Simulation summary

## interface between Ni3Si and Si(110), with segregated Mo
r²SCAN with HSE06 band edges results
remark: this method failed its lab check
Schottky barrier Φ_n: 0.45 eV
Schottky barrier Φ_p: 0.67 eV

## Sn(100) on a rhombohedral trifluoride-structured AlF3(01−12) substrate
r²SCAN+rVV10 with HSE06 band edges results
Schottky barrier Φ_n: 1.41 eV

## Zn(0001) on an orthorhombic perovskite-structured LaGaO3(120) substrate
r²SCAN+rVV10 with HSE06 band edges results
Schottky barrier Φ_n: 2.07 eV

## As2Se3(010) [P2_1/c] with a Sc2C(0001) [P-3m1] overlayer
r²SCAN+rVV10 with HSE06 band edges results
remark: this method failed a lab check: a barrier's change between two metals on one substrate
Schottky barrier Φ_n: 0.94 eV
Schottky barrier Φ_p: 1.03 eV

## Pm-3m TbMg(100) on C2/m In2Ge2O7(110)
r²SCAN+rVV10 with HSE06 band edges results
remark: this method failed a lab check: a barrier's change between two metals on one substrate; 4f levels left out
Schottky barrier Φ_n: -0.29 eV
Schottky barrier Φ_p: 4.17 eV

## interface between CoSi2 and N-terminated diamond(001)
r²SCAN with HSE06 band edges results
remark: this method failed its lab check
Schottky barrier Φ_n: 3.14 eV
Schottky barrier Φ_p: 2.16 eV

## Cu2ZnGeSe4(001) [I-42m] with an YPt3(100) [Pm-3m] overlayer
r²SCAN+rVV10 with HSE06 band edges results
remark: this method failed a lab check: a barrier's change between two metals on one substrate
Schottky barrier Φ_n: 0.33 eV
Schottky barrier Φ_p: 0.47 eV

## La2O2Te(103) [I4/mmm] with a NbAs(101) [I4_1md] overlayer
r²SCAN+rVV10 with HSE06 band edges results
remark: this method failed a lab check: a barrier's change between two metals on one substrate
Schottky barrier Φ_n: 1.04 eV
Schottky barrier Φ_p: 1.58 eV

## a-Al0.8Sm0.2O1.5/4H-SiC heterojunction
r²SCAN with hybrid band edges results
remark: a learned potential made the glass; this method failed a lab check: barrier for electrons; 4f levels left out
electron tunneling barrier: 0.758 eV

## YCuS2(100) [Pnma] with an Ag3Sn(100) [Pmmn] overlayer
r²SCAN+rVV10 with HSE06 band edges results
remark: this method failed a lab check: a barrier's change between two metals on one substrate
Schottky barrier Φ_n: 0.85 eV
Schottky barrier Φ_p: 1.80 eV

## interface between RhPb and SiGe(001)
r²SCAN with HSE06 band edges results
remark: this method failed its lab check
Schottky barrier Φ_n: 0.80 eV
Schottky barrier Φ_p: 0.24 eV

## interface between ZrNi2Ga and GaN(0001)
r²SCAN with HSE06 band edges results
remark: this method failed its lab check
Schottky barrier Φ_n: 1.07 eV
Schottky barrier Φ_p: 2.08 eV

## interface between PdCu and Ge(111)
r²SCAN with HSE06 band edges results
remark: this method failed its lab check
Schottky barrier Φ_n: 0.63 eV
Schottky barrier Φ_p: 0.02 eV

## interface between Sc5Si3 and AlN(10-10)
r²SCAN with HSE06 band edges results
remark: this method failed its lab check
Schottky barrier Φ_n: 1.66 eV
Schottky barrier Φ_p: 3.95 eV

## InAs(110) [F-43m] with a Ti3Al(10-10) [P6_3/mmc] overlayer
r²SCAN+rVV10 with HSE06 band edges results
remark: this method failed a lab check: a barrier's change between two metals on one substrate
Schottky barrier Φ_n: -0.39 eV
Schottky barrier Φ_p: 0.68 eV

## CdTe(110) [F-43m] with an YRh2(110) [Fd-3m] overlayer
r²SCAN+rVV10 with HSE06 band edges results
remark: this method failed a lab check: a barrier's change between two metals on one substrate
Schottky barrier Φ_n: 0.27 eV
Schottky barrier Φ_p: 1.02 eV